Calculations on atomic fluorine adsorbed as a layer on Si-terminated Mo₃Si(110) (surface cell area 1.35 nm²) with r2SCAN+rVV10//rev-vdW-DF2 (remark: not checked against measurements) yield an average formation energy per adsorbate with respect to F₂ gas, 0.7 adsorbates/nm² of -4.06 eV, an average formation energy per adsorbate with respect to F₂ gas, 3.0 adsorbates/nm² of -4.05 eV and an average formation energy per adsorbate with respect to F₂ gas, 5.9 adsorbates/nm² of -4.01 eV.
With LC-ωPBE-D3(BJ)/SMD//B3LYP-D4 with no outer waters, we obtain for the aqueous equilibrium [Sc(H2O)7]³⁺ + F⁻ ⇌ [ScF(H2O)5]²⁺ + 2 H2O (remark: the same calculation in ωB97M-V/SMD missed its lab check; the method's mean absolute error on like measurements is 8.8 log units) a binding constant expressed as log10 K at 25 °C of 26.1.
With HSE06//r2SCAN+rVV10, we obtain for the reaction O(surface) + 2 HF(g) → 2 F(surface) + H2O(g) on fluorinated wurtzite ZnO(0001), with 5.6 bridging F per nm², after replacing 1.8 O per nm² by 2 F each (1.08 nm² cell) (remark: not checked against measurements; a rebuilt layer, which a real surface needn't reach; the polar slab has an unscreened field) an integral reaction energy at this coverage, averaged from zero coverage of -1.61 eV and an average ΔE of reaction over the coverage range from 0.9 per nm² to the present coverage of -1.51 eV.
With r2SCAN-D4//ωB97X-D3(BJ), we obtain for WOF₄ + SiH₂ → WO(SiH₂F)F₃ (insertion, gas phase) (remark: the same calculation in ωB97M-V missed its lab check on transition metals' reaction enthalpies) an enthalpy of reaction at 298 K of -228.5 kJ/mol.
With B2GP-PLYP-D3(BJ)//ωB97X-D3(BJ), we obtain for the dissociative attachment process e + IrO₂I → I⁻ + IrO₂ in the gas phase (remark: not checked against measurements) a thermodynamic threshold energy at 0 K of -0.16 eV.
Calculations on the gas-phase reaction Cu(OEt) → Cu + OEt with ωB97M(2)//PBE0-D3(BJ) (remark: not checked against measurements) yield a reaction enthalpy for bond cleavage at 298 K of 258.3 kJ/mol.
With ωB97M-V//ωB97X-D3(BJ), we obtain for the gas-phase dissociative electron attachment e⁻ + MoCl4(OEt) → MoCl4 + OEt⁻ (remark: not checked against measurements) a thermodynamic threshold energy at 0 K of 0.62 eV.
Calculations on the fcc Cu(111) / Lu-terminated C15 Al2Lu(111) junction (written bottom/top, 13:3 surface unit cells matched, mismatch strain up to 1.7%, each crystal twisted by 16° from the previous one (close-packed rows)) with r²SCAN (remark: an idealized interface) yield a bottom Cu net Bader charge per unit interface area of -9.1 e/nm² and an upper-Al₂Lu net Bader charge per unit area of 9.1 e/nm².